DFT results

* HgZnSe2 in P6_3mc: GGA-PBE (remark: without LO-TO splitting) highest zone-center phonon 212 cm⁻¹
* Mn2CoSb in F-43m: LDA (remark: doubtful: it includes the strain energy of another functional's geometry) formation energy 0.11 eV per atom
* Mg2ZnCl6, atomically thin sheet: GGA-PBEsol ionization energy 7.95 eV
* Sn3N2P2 in P2_1/m: GGA-PBEsol lowest optical phonon at the zone centre (negative if imaginary) 33.89 cm⁻¹